* RbHIF7 (P-1): r²SCAN elastic constant (C44) 6.0 GPa, elastic constant (C55) 8.5 GPa, elastic constant (C66) 9.0 GPa, elastic constant (C14) -1.9 GPa, elastic constant (C15) 3.1 GPa, elastic constant (C16) -0.6 GPa